manganese gallium oxide MnGa2O4 in #82, neutral Mn-site vacancy (V_Mn), pure-element reservoirs, 35-atom supercell
functional: r²SCAN
formation energy: 4.36 eV

magnesium zirconium oxide MgZrO3 in #161
functional: HSE06
theoretical band gap: 6.52 eV

La-Au-Zn compound La8AuZn2 in #2, neutral Au-on-Zn antisite (Au_Zn), pure-element reservoirs, 33-atom supercell
functional: r2SCAN+D3(BJ)
formation energy: -1.01 eV

Mn2GeO4, (010) film, about 14 Å thick, with Zn for the outermost Mn
functional: HSE06
remark: doubtful
electron affinity: 3.91 eV

Zn3STe2 in Imm2
functional: r²SCAN
theoretical smallest direct gap: 1.565 eV

CdHg2S2Se (010) surface in #36, 10.9 Å thick film
functional: PBEsol+D3(BJ)
electron affinity: 4.54 eV

molybdenum silicide Mo5Si3 in #15, Mg-for-Mo substitution (Mg_Mo) (15-fold site), on 1 of 20 sublattice sites
functional: PBEsol
density of states within about 0.4 eV of the Fermi level: 0.617 states/eV per atom

HfPt2S3Se3, N-for-S substitution (N_S) (site 2 of 3) in a sheet, on 1 of 9 sublattice sites
functional: r²SCAN
substitution energy: 3.26 eV

tantalum gallium carbide Ta4Ga2C, (100) slab, approximately 7 Å thick, indexed in the unit cell of the ordered structure
functional: r²SCAN
density of states within about 0.2 eV of the Fermi level: 0.570 states/eV per atom

rubidium barium bromide RbBaBr3 in #59, (100) surface, 4.9 Å thick film
functional: HSE06
surface energy: 0.18 J/m2

lithium niobium oxide Li2NbO3 in #12, Cd-for-Li substitution (Cd_Li) (site 3 of 3), on 1 of 12 sublattice sites
functional: r2SCAN+D3(BJ)-ATM
remark: doubtful: it includes the strain energy of another functional's geometry
substitution energy: 4.20 eV

2H-Se2Ta in #194, O-for-Se substitution (O_Se), on 1 of 16 sublattice sites
functional: BEEF-vdW
substitution energy: -2.12 eV

barium lutetium oxide Ba3Lu2O6 in #139, (101) surface, 12.6 Å thick film
functional: HSE06
ionization energy: 4.94 eV

Rh-Co-Ru-Ni compound Rh2CoRu5Ni4 in #8
functional: r²SCAN
density: 11.10 g/cm³
mean distance to the nearest neighbour: 2.550 Å
lattice constant a: 5.279 Å
lattice constant b: 8.409 Å
lattice constant c: 6.899 Å
β of the conventional cell: 101.0 °

Se4TeZr in #12
functional: r2SCAN+D3(BJ)
formation energy: -0.77 eV/atom

indium gallium aluminum nitride In6GaAlN8 in #6, neutral In-site vacancy (V_In) (site 4 of 6), pure-element reservoirs, 32-atom supercell
functional: SCAN+rVV10
remark: doubtful: it includes the strain energy of another functional's geometry
formation energy: 6.09 eV

La-Rh-In compound LaRh6In5 in #65
functional: PBEsol
formation energy: -0.47 eV/atom

Nb2O3 in R-3
functional: N12-SX
theoretical band gap: 0.69 eV

lanthanum indium nitride La6In2N in #225, (111) surface, 11.6 Å thick film
functional: HSE06
work function: 3.06 eV

Ir-Al compound IrAl3 in #136, (100) surface, 6.5 Å thick film
functional: r²SCAN
mean distance to the nearest neighbour: 2.450 Å
distance between the film's outermost nuclei: 4.866 Å
shortest distance between two atoms: 2.379 Å

CHf2O2Zr4 in #12
functional: r²SCAN
mean distance from Zr to its 3 nearest neighbours: 2.304 Å
mean distance from Hf to its 3 nearest neighbours: 2.269 Å

Ca-Rh-Pt-Ga compound CaRhPtGa2 in #129
functional: PBEsol
formation energy: -0.80 eV/atom

Cr2AlC in R-3m, Si substituting for Al, 1 in 7
functional: PBEsol
density of states within about 0.4 eV of the Fermi level: 0.891 states/eV per atom
net spin moment of the cell: 7.885 μB
largest spin moment on one atom: 0.593 μB

calcium palladium gallium germanide CaPdGa2Ge in #107, neutral B interstitial (B_i), pure-element reservoirs, 25-atom supercell
functional: r2SCAN+rVV10
formation energy: 2.27 eV

MnNSiY, (100) slab, roughly 7 angstroms thick, using the ordered phase's crystallographic axes, outermost manganese atoms replaced by cobalt
functional: HISS
largest spin moment on one atom: 3.354 μB

iron zinc gallium carbide Fe4ZnGaC2 in #187, neutral Zn-site vacancy (V_Zn), supercell size: 32 atoms
functional: PBEsol
mean outward shift of the defect site's first shell of neighbours: 0.009 Å
largest shift of a host atom: 0.056 Å

Mo2SSe2Te, As-for-Se substitution (As_Se) (site 2 of 2) in a sheet, on 1 of 12 sublattice sites
functional: LDA
remark: doubtful: it includes the strain energy of another functional's geometry
substitution energy: 1.70 eV

strontium lanthanum iridium germanide SrLaIr4Ge4 in #123, neutral Ir-on-Ge antisite (Ir_Ge) (site 1 of 2), pure-element reservoirs, 30-atom supercell
functional: r2SCAN+SOC
remark: doubtful: it includes the strain energy of another functional's geometry
formation energy: 1.04 eV

GeMnO3 in #63
functional: r²SCAN
remark: not the ground state
largest spin moment on one atom: 4.543 μB
experimental value: GeMnO3 (orthorhombic, Pbca): ordered moment = 4.37 μB (for Mn, 1.1 K, Mn I site)

InSnO3 in P-31m
functional: MACE-MPA-0 (machine-learned potential)
volume: 17.9 Å³/atom

niobium nickel arsenide NbNiAs in #62, (001) surface, 14.4 Å thick film
functional: HSE06
remark: doubtful: it includes the strain energy of another functional's geometry
surface energy: 1.99 J/m2

At2Br in #5, two-dimensional structure, 2 monolayers
functional: LDA
ionization energy: 6.15 eV